HSE06 with spin–orbit coupling predicts that conduction electrons in orthorhombic iron diselenide has a largest ratio of power factor to scattering time at 300 K of 8.5 ×10¹⁰ W/(m K² s), a largest ratio of power factor to scattering time at 600 K of 37 ×10¹⁰ W/(m K² s) and a largest ratio of power factor to scattering time at 900 K of 65 ×10¹⁰ W/(m K² s).
r²SCAN with HSE06 band edges predicts that interstitial O in RbSmO2 in R-3m (in the growth that favours it most) has a formation energy in the +2 charge state with the Fermi level at the valence band maximum of 1.14 eV and a formation energy in the +1 charge state with the Fermi level at the valence band maximum of 0.86 eV.